With DFT-r2SCAN, we obtain for Ar trapped at a vacancy of Si in Ni3Si [Pm-3m] (Ar next to 12 Ni) a Bader charge of Ar of -0.18 e and a Bader volume of Ar of 13.3 Å³.

Calculations on the reaction O-H* + BH3 → O-BH2* + H2 (first ligand exchange) on hydroxylated monoclinic HfO$_2$ (-111) with terminal and bridging OH densities of 2.3 and 2.3 nm⁻² respectively (slab area 1.31 nm² per cell) with transition-state theory on rev-vdW-DF2//r2SCAN+rVV10 (remark: r2SCAN+rVV10 missed its lab check on barriers; other bonds change too) yield a log10 of the rate constant of crossing the barrier in s⁻¹ (from the adsorbed state, 100 °C) of 5.7, a log10 of the rate constant of crossing the barrier in s⁻¹ (from the adsorbed state, 200 °C) of 7.4, a log10 of the rate constant of crossing the barrier in s⁻¹ (from the adsorbed state, 300 °C) of 8.6 and a log10 of the rate constant of crossing the barrier in s⁻¹ (from the adsorbed state, 400 °C) of 9.4.

Calculations on a hafnium-for-cadmium substitution (Hf$_\text{Cd}$) in Mg$_3$CdTe$_4$ [P-43m] (chemically ordered alloy, elemental reservoirs (Δμ$_i$ = 0 for all species)) with DFT-HSE06 (remark: a hybrid suits this metal reservoir poorly; not checked against measurements) yield a formation energy with Fermi level in mid gap of 1.08 eV, a most stable charge with Fermi level in mid gap of 2 e, a formation energy with Fermi level at valence band top (charge +2) of -1.67 eV, a formation energy with Fermi level at valence band top (charge +1) of -0.29 eV and a formation energy with Fermi level at valence band top (charge 0) of 2.03 eV.

With transition-state theory on HSE06-D3(BJ)//r2SCAN+rVV10 with a ωB97M-V cluster correction, we obtain for the reaction O-InMe2* + H2O2 → O-InMe(OMe)* + H2O (oxidant's insertion; following O-H* + InMe3 → O-InMe2* + CH4; the grafted In is bonded to one O and one OH of the surface) on α-cristobalite SiO$_2$(101) with a single-silanol surface concentration of 4.9 × 10¹⁴ cm⁻² (slab area 1.63 nm² per cell) (remark: not checked against measurements; a higher saddle may lie on the way; other bonds change too) a log10 of the rate of crossing the barrier in s⁻¹ (from the gas at 1 Torr, per free site, 100 °C) of -8.6, a log10 of the rate of crossing the barrier in s⁻¹ (from the gas at 1 Torr, per free site, 200 °C) of -6.5, a log10 of the rate of crossing the barrier in s⁻¹ (from the gas at 1 Torr, per free site, 300 °C) of -5.1, a log10 of the rate of crossing the barrier in s⁻¹ (from the gas at 1 Torr, per free site, 400 °C) of -4.0, a log10 of the rate constant of crossing the barrier in s⁻¹ (from the adsorbed state, 100 °C) of -7.2 and a log10 of the rate constant of crossing the barrier in s⁻¹ (from the adsorbed state, 200 °C) of -2.8.

Calculations on fluorinated α-Al2O3(0001), with 15.3 bridging F per nm², after adsorbing 4.4 HF per nm² (1.37 nm² cell) with r2SCAN+rVV10 (remark: a rebuilt layer, which a real surface needn't reach) yield a mean length of the intact back bonds to O before the modification (surface Al bonded to 1 F of the added atoms) of 1.919 Å and a mean length of the intact back bonds to O after the modification (surface Al bonded to 1 F of the added atoms) of 1.913 Å.

With r2SCAN+rVV10, we obtain for the etch step Cl2(g) → 2 Cl (each on 1 Si) (Cl2 breaking its Cl-Cl bond) on bare 4H-SiC(11-20) surface (1.07 nm^2 surface supercell) (remark: the path was followed in a higher electronic state) a zero-point correction to the reaction energy (from the separated reactants to the product) of 0.04 eV.

With optB88-vdW//rev-vdW-DF2, we obtain for CHCCHCHC adsorbed on Ir(100) (remark: the same calculation in rev-vdW-DF2 missed its lab check) a formation energy (against CH4(g) and H2(g)) of 4.08 eV.

With r2SCAN+rVV10, we obtain for polar orthorhombic (Pca21) Hf0.25Zr0.75O2 with Al on 12.5% of the cation sites and compensating vacancies on 3.12% of the O sites (stress-free, one quasi-random Zr21Hf7Al4O62 cell) (remark: a more distorted form of the stress-free polar phase is lower) a volume per cation site of 33.22 Å³ and a mean polar displacement of the anions from their fluorite sites of 0.172 Å.